Zn₄Pd₄Ba₃ [I-43m], (001)-oriented surface, 7.9 Å film; LDA (remark: doubtful: it includes the strain energy of another functional's geometry); surface energy: 0.96 J/m²
USn3 [Pm-3m]; PBEsol (remark: not the ground state; doubtful); spin polarisation near the Fermi level: 47.90 %; largest spin moment on one atom: 1.235 μB
SnPd₄Ca₂Si₃ [P-4m2], In_Sn, 1 in 4; BLYP; density of states within about 0.4 eV of the Fermi level: 0.470 states/eV per atom
Ga3Al2N2Sb3 [Cm], (010) surface, 5.7 Å film; HSE06 (remark: doubtful: it includes the strain energy of another functional's geometry); surface energy: 0.24 J/m²
SnGeO₄ [C2/m], (001)-oriented surface, 22.3 Å film; PBEsol; surface energy: 0.56 J/m²
Sr₃AsSb [Pmmn], (100)-oriented surface, 7.1 Å film; r2SCAN; calculated smallest direct gap: 0.423 eV
Hg₄Cd₃MgTe₈ [Pm]; BEEF-vdW; calculated gap between filled and empty levels: 0.129 eV
LaPt2Zn3 [P6/mmm], Ag substituting for Zn, 1 in 18; PBEsol; density of states within about 0.4 eV of the Fermi level: 0.469 states/eV per atom
AgZr₄Hf [P4/mmm]; r2SCAN; density of states within about 0.2 eV of the Fermi level: 1.058 states/eV per atom
Sc4SbS2 [P21/m], Se substituting for S, 1 in 8; GAM; density of states within about 0.4 eV of the Fermi level: 0.593 states/eV per atom
In₅PdSc [P4/mmm], Ta_Sc, 1 in 4; PBEsol; density of states within about 0.4 eV of the Fermi level: 0.455 states/eV per atom
Fe₄Si₅Ge₃ [C2]; r2SCAN; hole mass (harmonic mean over directions): 0.266 m_e; shear modulus (Hill average): 76.41 GPa; Young's modulus (Hill average): 193.9 GPa; energy of mixing from FeGe2 and FeSi2 in the P42/mnm structure: 16.32 meV/atom; Poisson's ratio (Hill average): 0.269; longitudinal speed of sound in a polycrystal: 6.763 km/s
CsTe₂O₆ [Fd-3m], neutral Csᵢ, 36-atom cell; PBEsol; density of states within about 0.4 eV of the Fermi level: 0.098 states/eV per atom
Ni₃Co₃Fe [P6₃/m], neutral Ni_Co, 28-atom cell; r2SCAN; mean outward shift of the defect site's first shell of neighbours: -0.002 Å; largest shift of a host atom: 0.024 Å
GaIn₂As₃ [R3], Sn_In (site 2 of 2), 1 in 8; HSE06 (remark: doubtful: it includes the strain energy of another functional's geometry); substitution energy: 1.25 eV
TlP₅ [Pmc2₁], Si_P (site 4 of 8), 1 in 20; r2SCAN; substitution energy: 1.24 eV